Simulation summary

Mg3Cd5S6Se2 [Cm, #8], neutral sulfur vacancy (site 6 of 6), 32-atom supercell, elemental reference states by GGA-PBEsol => E_f 3.33 eV
MgVN2(11-20) surface [R-3m, #166], t_film = 4.3 Å by SCAN+rVV10 => VBM depth below vacuum 3.92 eV
BeAg2SnS4 [I-42m], (100) surface, 5.2 Å film by mBEEF => CBM depth below vacuum 4.75 eV
double perovskite strontium aluminum tantalate by r²SCAN => a-axis length 7.787 Å; vs observed: a = 7.791 Å (double perovskite)